compound  system  theory  remark  result
amorphous SiO2 with 4.1 F per nm²  etch step (*O)SiF3 + Cl2(g) → *OCl + SiClF3(g) (Cl2 breaking the last Si-O back bond; once the site has reacted with 2 HF), at a site where one Si atom starts bonded to F at 1.56, F at 1.57, F at 1.57, O at 1.60 Å, 1.45 nm² cell  HSE06-D3(BJ)//r²SCAN+rVV10  not checked against measurements; one patch of a glass that a learned potential made; one site of one small amorphous model; the surface is metastable, as it has a lower form  energy of adsorption before the reaction step (negative if bound) -0.22 eV; reaction energy at infinite separation of both reactants and products 1.81 eV; energy of the separated products relative to the separated reactants, at the most favourable site found 1.44 eV; reaction energy to the adsorbed products, referenced to the separated reactants, excluding desorption 1.51 eV
otherwise H-covered Ge(001) with a (2×1) reconstruction  reaction SbCl3(g) → SbCl2* + Cl* (dissociative adsorption) at the two atoms of one dimer (bare Ge and bare Ge), lateral cell area of 2.56 nm²  rev-vdW-DF2//r²SCAN+rVV10  not checked against measurements  energy of adsorption before reaction, with negative values for bound states -0.50 eV; E(product) − E(separated reactants) -1.83 eV